Simulation summary

- α-Al2O3 (0001) (hydroxylated, bridging OH: 15.3 nm⁻²), surface O atom (bonded to H and Al, and to Sn of the adsorbate; donating an H bond to O; 0.7 Å above the adsorbate-free surface's top heavy atom) beside intact adsorbed SnF4, adsorbed at a surface density of 0.73 × 10¹⁴ per cm²: PBEsol ΔSCF on r²SCAN+rVV10 geometries (remark: its lab check passed, but had no case like this; at best metastable, as a reacted form is lower; a bond of the surface opens) O 1s core-level binding energy (CLBE, from the surface's pre-adsorption vacuum level, aligned to one measured peak) 535.88 eV, O 1s binding energy shift relative to the substrate peak 1.54 eV
- α-cristobalite SiO2(101) with 4.9 single silanols per nm², O atom (in C7H5O2Ru; bonded to C; one of 2 alike) of the adsorbed product of the step O-H* + RuCpEt(CO)2 → O-Ru(C5H5)(CO)2* + C2H6, coverage 0.61 per nm²: HSE06 ΔSCF on r²SCAN+rVV10 geometries (remark: its lab check passed, but had no case like this; the product may have lower forms) O 1s core-level binding energy (CLBE, from the surface's pre-adsorption vacuum level, aligned to one measured peak) 539.68 eV, O 1s binding energy shift relative to the substrate peak 1.73 eV
- surface-hydroxylated m-HfO2(-111) (2.3 OH_t and 2.3 OH_br per nm²), O atom (bonded to C and Hf; accepting an H bond from O) of intact adsorbed Hf(OMe)4, adsorbed at a surface density of 0.76 × 10¹⁴ per cm²: r²SCAN ΔSCF on r²SCAN+rVV10 geometries (remark: its lab check passed, but had no case like this; a bond of the surface opens) O 1s core-level binding energy (CLBE, from the surface's pre-adsorption vacuum level, aligned to one measured peak) 536.01 eV, O 1s binding energy shift relative to the substrate peak 0.81 eV, initial-state contribution to the O 1s core-level shift relative to the substrate peak -0.08 eV, final-state contribution to the O 1s core-level shift relative to the substrate peak 0.89 eV
- OH-terminated Si(111) (one OH per surface Si atom), surface O atom (bonded to Si, and to Mo of the adsorbate; 0.1 Å below the adsorbate-free surface's top heavy atom) beside the adsorbed product of the step O-H* + MoO2Cl2 → O-MoO2Cl* + HCl, adsorbed at a surface density of 0.87 × 10¹⁴ per cm²: r²SCAN ΔSCF on r²SCAN+rVV10 geometries (remark: its lab check passed, but had no case like this; an idealized termination; the product may have lower forms; less sure, as electrons probably drifted into a level that the hole pulls down) O 1s core-level binding energy (CLBE, from the surface's pre-adsorption vacuum level, aligned to one measured peak) 536.47 eV
- InGaZnO4 (amorphous, 6.9 surface OH per nm²), O atom (in ClMoO2; bonded to Mo; accepting an H bond from O; one of 2 alike) of the adsorbed product of the step O-H* + MoO2Cl2 → O-MoO2Cl* + HCl, adsorbed at a surface density of 0.86 × 10¹⁴ per cm²: HSE06 ΔSCF on r²SCAN+rVV10 geometries (remark: its lab check passed, but had no case like this; one small patch, and a learned potential made the glass; the surface is metastable, as it has a lower form; the product may have lower forms; less sure, as electrons probably drifted into a level that the hole pulls down) O 1s core-level binding energy (CLBE, from the surface's pre-adsorption vacuum level, aligned to one measured peak) 536.05 eV, O 1s binding energy shift relative to the substrate peak 1.51 eV
- clean Si-Co-Si trilayer-terminated CoSi2(111), O atom (in OH; bonded to H, and to Si and Co of the surface) of reacted CF3COOH (split into OH (on Co and Si) and C2F3O (on Co and Si)), adsorbed at a surface density of 0.91 × 10¹⁴ per cm²: PBEsol ΔSCF on r²SCAN+rVV10 geometries (remark: its lab check passed, but had no case like this; other products may be lower) BE(O 1s) relative to the Fermi edge with single-line experimental calibration 532.05 eV